Computed values

r²SCAN run on Na2BaGeO4 in I-42m finished: magnetization M = 0.00 μ_B/atom